{"formula": "(100) face of β-ZrF4", "case": "reaction Zr* + 4 F* + SiBr4(g) → Zr vacancy + ZrF3Br(g) + SiFBr3(g) at a top Zr atom (originally bonded to 6 F), 1.54 nm² cell", "xc": "r²SCAN+rVV10", "remark": "this method missed its lab check on which materials etch", "overall reaction energy per removed atom [eV]": 3.08}
{"formula": "fluorinated (110) face of rutile-phase SnO2 carrying 9.3 fluorine atoms per square nanometer", "case": "reaction Sn* + 4 F* + SiCl4(g) → Sn vacancy + SnF3Cl(g) + SiFCl3(g) at a top Sn atom (originally bonded to 5 O and 1 F), 1.29 nm² cell", "xc": "RPBE//r²SCAN+rVV10", "remark": "r2SCAN+rVV10 missed its lab check on which materials etch; sensitive to the slab's thickness", "overall reaction energy per removed atom [eV]": 1.82}
{"formula": "fluorinated wurtzite ZnO(10-10), with 11.9 F per nm²", "case": "reaction Zn* + 2 F* + 2 Al(CH3)3(g) → Zn vacancy + Zn(CH3)2(g) + 2 AlF(CH3)2(g) at a top Zn atom (originally bonded to 4 F and 1 O), 1.34 nm² cell", "xc": "rev-vdW-DF2//r²SCAN+rVV10", "remark": "r2SCAN+rVV10 missed its lab check on which materials etch; the surface is metastable, as it has a lower form", "overall reaction energy per removed atom [eV]": -0.31}
{"formula": "MgF2(110)", "case": "reaction Mg* + 2 F* + HI(g) → Mg vacancy + MgFI(g) + HF(g) at a top Mg atom (originally bonded to 5 F), 1.58 nm² cell", "xc": "RPBE//r²SCAN+rVV10", "remark": "r2SCAN+rVV10 missed its lab check on which materials etch", "overall reaction energy per removed atom [eV]": 4.12}
{"formula": "β-ZrF4(100) with one additional formula unit of ZrF4", "case": "reaction Zr* + 4 F* + 4 CH4(g) → Zr(CH3)4(g) + 4 HF(g) at the added Zr atom (originally bonded to 6 F), 1.54 nm² cell", "xc": "HSE06-D3(BJ)//r²SCAN+rVV10", "remark": "r2SCAN+rVV10 missed its lab check on which materials etch", "overall reaction energy per removed atom [eV]": 11.15}
{"formula": "alpha-AlF3 (01-12), 5-fold coordinated site", "case": "reaction Al* + 3 F* + 2 HNMe2(g) → Al vacancy + AlF(NMe2)2(g) + 2 HF(g) at a top Al atom (originally bonded to 5 F), 1.92 nm² cell", "xc": "HSE06-D3(BJ)//r²SCAN+rVV10", "remark": "r2SCAN+rVV10 missed its lab check on which materials etch", "overall reaction energy per removed atom [eV]": 7.11}
{"formula": "LaF3(0001) slab", "case": "reaction La* + 3 F* + iPrOH(g) → La vacancy + LaF2(OiPr)(g) + HF(g) at a top La atom (originally bonded to 9 F), 1.33 nm² cell", "xc": "ωB97M-V//r²SCAN+rVV10", "remark": "r2SCAN+rVV10 missed its lab check on which materials etch", "overall reaction energy per removed atom [eV]": 7.13}
{"formula": "chlorinated monoclinic HfO2(-111) surface at a Cl coverage of 9.2 nm⁻²", "case": "reaction Hf* + 4 Cl* + 2 N2H4(g) → Hf vacancy + HfCl4(N2H4)2(g) at a top Hf atom (originally bonded to 4 O and 3 Cl), 1.31 nm² cell", "xc": "rev-vdW-DF2//r²SCAN+rVV10", "remark": "not checked against measurements; includes the strain of a crowded layer; may include a rearrangement of the surface", "overall reaction energy per removed atom [eV]": -1.26}
{"formula": "bulk solid HfF4", "sg": "C2/c", "case": "etch reaction HfF4(s) + 2 CH3COOH(g) → HfF2(CH3COO)2(g) + 2 HF(g)", "xc": "RPBE//r²SCAN+rVV10", "remark": "only r2SCAN+rVV10 has a lab check's verdict", "overall reaction energy per removed atom [eV]": 1.08}
{"formula": "bulk NiCl2", "sg": "R-3m", "case": "etch reaction NiCl2(s) + 2 SMe2(g) → NiCl2(SMe2)2(g)", "xc": "RPBE//r²SCAN+rVV10", "remark": "only r2SCAN+rVV10 has a lab check's verdict; another spin state is close in energy", "overall reaction energy per removed atom [eV]": -0.38}
{"formula": "fluorinated bixbyite In2O3(111), with 3.4 F per nm²", "case": "reaction In* + 3 F* + 2 SiBr4(g) → In vacancy + InFBr2(g) + 2 SiFBr3(g) at a top In atom (originally bonded to 3 O and 3 F), 1.78 nm² cell", "xc": "r²SCAN+rVV10", "remark": "this method missed its lab check on which materials etch", "overall reaction energy per removed atom [eV]": 3.83}
{"formula": "Ru(0001) with an adatom", "case": "reaction Ru* + 2 HCl(g) + 3 CO(g) → RuCl2(CO)3(g) + H2(g) at the added Ru atom (originally bonded to 3 Ru), 1.57 nm² cell", "xc": "RPBE//r²SCAN+rVV10", "remark": "not checked against measurements; its electronic state is in doubt", "overall reaction energy per removed atom [eV]": -3.65}
{"formula": "MgCl2(10-14) slab", "case": "reaction Mg* + 2 Cl* + Hacac(g) → Mg vacancy + MgCl(acac)(g) + HCl(g) at a top Mg atom (originally bonded to 5 Cl), 1.56 nm² cell", "xc": "RPBE//r²SCAN+rVV10", "remark": "r2SCAN+rVV10 missed its lab check on which materials etch", "overall reaction energy per removed atom [eV]": 1.46}
{"formula": "bulk LiF", "sg": "Fm-3m", "case": "etch reaction LiF(s) + HCl(g) → LiCl(g) + HF(g)", "xc": "rev-vdW-DF2//r²SCAN+rVV10", "remark": "only r2SCAN+rVV10 has a lab check's verdict", "overall reaction energy per removed atom [eV]": 2.45}
{"formula": "bulk solid InF3", "sg": "R-3c", "case": "etch reaction InF3(s) + Hhfac(g) → InF2(hfac)(g) + HF(g)", "xc": "ωB97M-V//r²SCAN+rVV10", "remark": "only r2SCAN+rVV10 has a lab check's verdict", "overall reaction energy per removed atom [eV]": 2.68}
{"formula": "ScF3(100) at its fivefold site", "case": "reaction Sc* + 3 F* + 3 SiBr4(g) → Sc vacancy + ScBr3(g) + 3 SiFBr3(g) at a top Sc atom (originally bonded to 5 F), 1.62 nm² cell", "xc": "RPBE//r²SCAN+rVV10", "remark": "r2SCAN+rVV10 missed its lab check on which materials etch; the vacancy's form may be peculiar to r2SCAN+rVV10", "overall reaction energy per removed atom [eV]": 3.71}